rev-vdW-DF2 run on monoclinic Pt2Se3S (space group C2/m) finished: average distance between S and its 3 nearest neighbours = 2.439 Å
r2SCAN+D3(BJ) run on PtPdSe2S2 (space group C2/m) finished: average distance between S and its 3 nearest neighbours = 2.387 Å, average distance between Se and its 3 nearest neighbours = 2.502 Å